Calculated properties

Compound & Symmetry & Case & Method & Remark & Surface energy [J/m²] \\
\hline
CsSb & Cmcm & (150) surface plane & r²SCAN+rVV10 & - & 0.3 \\
TbCuTeS & P2$_{1}$/c & (110) surface plane & r2SCAN & - & 0.5 \\
KBa$_{4}$Sr$_{3}$Bi$_{3}$Te$_{3}$ & R3 & (11$\bar{2}$0) surface plane & r²SCAN+rVV10 & - & 0.6 \\
BaAu2SnSe4 & P422 & (110) surface & r2SCAN & - & 0.4 \\
Ru2ZrSi & Fm-3m & (331) surface & r2SCAN & - & 2.5 \\
LiSrLa$_{3}$ZnSb$_{2}$O$_{12}$ & P1 & (011) surface plane & r2SCAN & - & 1.1 \\
SmNi₂As₂ & I4/mmm, #139 & (001) slab, nonmagnetic calculation & r2SCAN & - & 1.1 \\
CoAl3O6 & R-3 & (0001) surface, no spin & r2SCAN & - & 2.5 \\
Ag8Mg16Ga7SnPS31 & Cm & (010) surface & r2SCAN & - & 0.6 \\
BaCu$_{3}$Al$_{2}$ & Cmmm & (130) surface plane & r2SCAN & perhaps lowered by a distortion & 0.8 \\
Ti4TaO2 & P63/mmc & (0001) surface & r2SCAN & - & 1.7 \\
Na$_{3}$AuO$_{2}$ & P4$_{2}$/mnm & (110) surface plane & r2SCAN & - & 0.4 \\